CsOs₂O₆ (I4₁/amd, No. 141), hydrogen atom occupying an oxygen lattice site, 1 in 24; MACE-MPA-0 (machine-learned potential); energy of substitution: 2.19 eV
corundum-type Ga₂O₃(0001), 6.7 Å film; PET-MAD-S 1.6+D3(BJ) (machine-learned potential); E_surf: 1.37 J m-2
rock-salt LiF(110), 12.9 Å film; PBE+D3(BJ); calculated minimum direct band gap: 6.058 eV; vs measured: bulk LiF (Fm-3m): band gap = 13.6 eV (direct, at zone centre)
Na₃TaNb₂O₉ (P-3m1, No. 164); PBE; cell volume per atom: 12.6 Å3/atom
LaZnPt4 (Cmmm); SevenNet-l3i5 (machine-learned potential); incompressibility: 147 GPa
InTe (P-6m2, No. 187), neutral vacancy on the tellurium sublattice (site 2 of 2), 32-atom cell, Te-rich; PBE+D3(BJ) (remark: doubtful); ΔE_f: 2.19 eV
SnGeCr₂Te₆, nanosheet; PBE; nearest-neighbor distance averaged over all atoms: 2.693 Å; distance between the outermost atomic planes: 3.457 Å; lattice parameter a: 6.984 Å; mean Ge–neighbor distance (4 nearest neighbors): 2.624 Å; mean Sn–neighbor distance (4 nearest neighbors): 2.747 Å
B27 TiSi(100), 16.3 Å film; r2SCAN; near-Fermi-level density of states (DOS, window half-width ≈ 0.2 eV): 0.456 states/eV per atom
GaN, (110) thin film, about 10 Å thick, with Al for the outermost Ga; r2SCAN+D3(BJ); EA: 3.46 eV
YNbO₄ (P2₁, No. 4), neutral vacancy on the niobium sublattice, 24-atom cell, from the pure elements; PBEsol; ΔE_f: 13.84 eV
Ge₂SSe (Pmc2₁, No. 26), nanosheet, 1 layer; LDA (remark: doubtful: it includes the strain energy of another functional's geometry); E_f: -0.16 eV per atom
HfSn2SiO8 (P-1); PBE; mean Hf–neighbor distance (6 nearest neighbors): 2.165 Å
ScAu2 (I4/mmm); PBE; near-Fermi-level density of states (DOS, window half-width ≈ 0.2 eV): 0.366 states/eV per atom; average v_F: 5.694 10⁵ m/s
PbSnSTe(100) (Pmmn, No. 59), 8.7 Å film; PBEsol; valence band maximum below the vacuum level: 4.24 eV
Sc2AlInGa2N6 (C2); LDA (remark: doubtful); effective mass of electrons: 0.76 mₑ
Zn₃CdTe₄ (P-43m, No. 215); bond-order (force field); enthalpy of mixing ΔH_mix from the F-43m end members ZnTe and CdTe: 3.573 meV/atom
Cu3Se2 (P-421m), Cl substituting for Se, 12.5% Cl; PBEsol; near-Fermi-level density of states (DOS, window half-width ≈ 0.4 eV): 0.489 states/eV per atom
ScInN2 (P4/mmm), (110) surface, 4.6 Å film; PBEsol; nearest-neighbor distance averaged over all atoms: 2.182 Å; slab thickness between the outermost nuclei: 2.379 Å; separation of the closest pair of atoms: 2.089 Å
MgV2O6 (C2/m); PBEsol; E_f: -2.53 eV per atom; vs measured: formation enthalpy = -2202 kJ/mol (298 K)
ScGa₃O₆ (P1, No. 1); PBE; cell volume per atom: 11.1 Å3/atom
MgHgIn₄S₈ (F-43m, No. 216); r2SCAN; calculated largest eigenvalue gap in the neighborhood of the Fermi level: 1.377 eV; calculated energy gap between occupied and unoccupied states: 1.377 eV
IrRu₂Fe₆Ni₃ (Cmmm, No. 65); r2SCAN; largest on-site spin moment: 3.085 μB
FeSbAs(100) (Pmn2₁, No. 31), 6.0 Å film; PBE (remark: doubtful); workfunction: 4.35 eV
InBi(110) (F-43m, No. 216), 11.8 Å film; PBEsol; workfunction: 4.10 eV
4H-SiC, boron atom occupying a silicon lattice site (site 2 of 2), 1 in 16; PBE (remark: doubtful: it includes the strain energy of another functional's geometry); energy of substitution: 2.39 eV
wolframite-type ZnWO₄, nitrogen atom occupying an oxygen lattice site (2-fold site), 1 in 16; r2SCAN; energy of substitution: 4.91 eV
IrPtGe2 (Pmc21), (010) surface, 18.8 Å film; LDA; near-Fermi-level density of states (DOS, window half-width ≈ 0.2 eV): 0.205 states/eV per atom
AlB₂P₃(110) (Cmc2₁, No. 36), 5.2 Å film; PBE0@PBE; EA: 4.02 eV
ScZnAlO₄ (Imma, No. 74); LDA; lattice parameter a: 5.789 Å; unit cell dimension b: 5.993 Å; lattice constant c: 8.339 Å
Co₄HfZrSi₄(010) (C2/m, No. 12), 7.4 Å film; r2SCAN; E_surf: 2.83 J m-2
rock-salt SnSb (Fm-3m); PBEsol; near-Fermi-level density of states (DOS, window half-width ≈ 0.2 eV): 0.443 states/eV per atom; average v_F: 13.60 10⁵ m/s
Cu₂InAl₃(110) (Fmm2, No. 42), 8.6 Å film; PBEsol; nearest-neighbor distance averaged over all atoms: 2.515 Å; slab thickness between the outermost nuclei: 7.217 Å; separation of the closest pair of atoms: 2.433 Å